Computed values

BN (F$\bar{4}$3m), S$_{\mathrm{N}}$–V$_{\mathrm{N}}$ complex, charge +1, spin 1/2, about Cs symmetry, nucleus: N with 4 B at 1.55 to 1.58 Å, 3.14 Å from the atom with the most spin, mean of 2 alike by r²SCAN on HSE06 geometries (remark: a lower, rearranged state exists) → Voronoi atomic spin population ρ 0.017 electrons
zinc-blende Si$_{0.5}$Ge$_{0.5}$ (F$\bar{4}$3m), Se$_{\mathrm{Si}}$, an ordered alloy, charge +1, spin 1/2, about Td symmetry, nucleus: Ge with 4 Si at 2.40 Å, 7.69 Å from the atom with the most spin, mean of 12 alike by r²SCAN on HSE06 geometries → Voronoi atomic spin population ρ 0.003 electrons
monoclinic HfO2 (P21/c), N on O's site next to interstitial Cu, charge -1, spin 1/2, on the O site with 4 Hf at a mean 2.20 Å, about C1 symmetry, nucleus: Hf with 7 O at 2.07 to 2.29 Å and 1 Cu at 2.68 Å, 2.68 Å from the atom with the most spin by r²SCAN on HSE06 geometries (remark: this charge is never the stable one) → Voronoi atomic spin population ρ 0.159 electrons
monoclinic ZrO$_2$, Cl$_{\mathrm{O}}$–O$_{\mathrm{i}}$ complex, charge -2, spin 1/2, on the O site with 3 Zr at a mean 2.09 Å, about C1 symmetry, nucleus: Zr with 7 O at 2.05 to 2.28 Å, 5.63 Å from the atom with the most spin by r²SCAN on HSE06 geometries → Voronoi atomic spin population ρ 0.006 electrons